Simulation summary

## Sc4C3 in I-43d
a photodiode's simulation (drift-diffusion, with HSE06's gap and AMSET on r²SCAN's bands) results
photodiode cut-off frequency: 13.16 GHz
bandwidth-efficiency product: 13.16 GHz
saturation photocurrent density: 2960.7 A/cm²
QE at 670 nm: 100 %

## rubidium pentasulfide in P212121
a photodiode's simulation (drift-diffusion, with HSE06's gap and AMSET on r²SCAN's bands) results
photodiode cut-off frequency: 0.427 GHz
bandwidth-efficiency product: 0.43 GHz
saturation photocurrent density: 25.4 A/cm²
QE at 266 nm: 100 %

## ditellurium pentoxide in P21
a photodiode's simulation (drift-diffusion, with HSE06's gap and AMSET on r²SCAN's bands) results
photodiode cut-off frequency: 0.90 GHz
bandwidth-efficiency product: 0.90 GHz
saturation photocurrent density: 86.8 A/cm²
QE at 193 nm: 100 %

## Rb2PtC2 in P-3m1
a photodiode's simulation (drift-diffusion, with HSE06's gap and AMSET on r²SCAN's bands) results
photodiode cut-off frequency: 1.45 GHz
bandwidth-efficiency product: 1.45 GHz
saturation photocurrent density: 66.79 A/cm²
QE at 193 nm: 100 %